monoclinic In2Ge2O7 by G₀W₀@r2SCAN (with r2SCAN's spin-orbit coupling added) => calculated least direct gap by G0W0 with spin-orbit coupling 4.49 eV, calculated excess of the least direct gap over the band gap by G0W0 with spin-orbit coupling 0.00 eV
As2Te2S (#12) by G₀W₀@r2SCAN (with r2SCAN's spin-orbit coupling added) => calculated least direct gap by G0W0 with spin-orbit coupling 0.94 eV, calculated excess of the least direct gap over the band gap by G0W0 with spin-orbit coupling 0.04 eV
elpasolite Rb2KGaF6 (Fm-3m) by G₀W₀@r2SCAN (with r2SCAN's spin-orbit coupling added) => calculated least direct gap by G0W0 with spin-orbit coupling 10.88 eV, calculated excess of the least direct gap over the band gap by G0W0 with spin-orbit coupling 0.00 eV